Task: estimate the LDA result for Ga2SSe2 (Cc).
Answer: electron effective mass 0.17 m_e

Q: What does WC give for hexagonal TiLiNO (No. 187) (remark: doubtful)?
A: The electron effective mass is 0.72 m_e.

Task: estimate the r²SCAN result for orthorhombic PbHg$_{3}$S$_{3}$Te (No. 31).
Answer: electron effective mass 0.31 m_e

Q: What does HSE give for monoclinic Mg$_{2}$Pb$_{4}$S$_{3}$Se$_{3}$ (No. 12) (remark: doubtful)?
A: The electron effective mass is 0.23 m_e.

Task: estimate the GGA-PBEsol result for orthorhombic sodium cadmium bromide (Na$_{2}$CdBr$_{4}$) (No. 65).
Answer: electron effective mass 0.36 m_e

Q: What does r²SCAN give for cubic Ac$_{4}$SeS$_{3}$Cl$_{4}$ (No. 215)?
A: The electron effective mass is 0.67 m_e.

Task: estimate the LDA result for monoclinic rubidium lithium iodide (Rb$_{2}$Li$_{3}$I$_{5}$) (No. 12).
Answer: electron effective mass 0.29 m_e

Task: estimate the TASK result for trigonal Ba$_{2}$TeCl$_{2}$ (No. 164).
Answer: electron effective mass 0.61 m_e